Formula	Symmetry	Case	Method	Remark	Result
MgCdZn3Se5	R3m	-	r2SCAN	-	volume per atom 24.6 A^3/atom
Sn₂PtSrSi	I4mm, tetragonal	lattice parameters set to BaPtSn₂Si values	PBEsol+U+SOC	-	electronic DOS in a window of about ±0.2 eV centered on the Fermi energy 0.289 states/eV per atom
CoKO₂	P4/nmm, tetragonal	-	r2SCAN	not the ground state; without LO-TO splitting	highest Γ-point phonon frequency 780 cm^-1
hcp Ag	-	-	LDA	without LO-TO splitting	highest Γ-point phonon frequency 196 cm^-1
ScAsO₄	P2₁/c, monoclinic	-	mTASK	-	direction-averaged hole mass mh (harmonic mean) 2.093 m_0
TiMnAlGa	I4/mmm	-	r2SCAN	doubtful	shear sound speed (polycrystalline) 3.592 km s⁻¹; elastic-constant Debye temperature TD 481.4 K
ordered Zr₀.₅Ti₀.₅Sb	R3̄m, rhombohedral	-	PBEsol	-	heat of formation -0.48 eV/atom
ScLuS₂Cl₂	Pmm2, orthorhombic	-	r2SCANh	-	calculated bandgap energy 3.14 eV
Ruddlesden-Popper Ba2SnO4	I4/mmm	-	r2SCAN+D3(BJ)	-	static dielectric constant ε0 16.8
TiZrV2Si2	I4mm	-	HSE06	without LO-TO splitting	highest Γ-point phonon frequency 405 cm^-1
ordered In₀.₇₅Al₀.₂₅As₀.₅Sb₀.₂₅P₀.₂₅	Cm, monoclinic	-	PBEsol	-	heat of formation -0.19 eV/atom
defect stannite Ga₂ZnSe₄	I4̄2m, tetragonal	-	LDA	-	heat of formation -0.61 eV/atom
AlGaLu₃N₅	I4mm, tetragonal	-	HSE06	-	calculated bandgap energy 1.20 eV
AuPtCa₂P₂	P6̄m2, hexagonal	under biaxial strain of +4.5% in the (001) plane, other dimensions fixed	SevenNet-0 (machine-learned potential)	-	E_strain 35.42 meV atom⁻¹; direction-averaged in-plane stress σip (positive for tension) 5.462 GPa
Hg2Zn2Se3Te	Cm	+2.4% biaxial strain in the (001) plane	r2SCAN	without LO-TO splitting	highest Γ-point phonon frequency 200 cm^-1
PtTa₃Hf₂	R3̄m, rhombohedral	-	rev-vdW-DF2	-	lowest optical phonon frequency at Γ (imaginary shown as negative) 78.08 cm^-1